First-principles data

Compound & Space group & Functional & Total magnetic moment per atom [μB per atom] \\
\hline
Ti$_2$Ba$_3$S$_6$ & #139 & LDA & 0.0 \\